## GdCuMnGe2 [I-4m2], -3.6% biaxial strain in the (100) plane
r2SCAN+SOC results
magnetic moment: 2.1 μB per atom

## ordered Ga0.2Al0.8P [#119]
DFT (PBEsol) results
computed energy gap: 1.4 eV

## Al2BeSe4 [#82]
DFT (PBEsol) results
average ε∞: 6.413
isotropically averaged refractive index n(λ → ∞): 2.532
birefringence (ne − no): 0.003

## TiNbVBi [I4/mmm], -1% biaxial strain in the (100) plane
DFT (LDA) results
density of states within about 0.2 eV of the Fermi energy: 0.822 states/eV per atom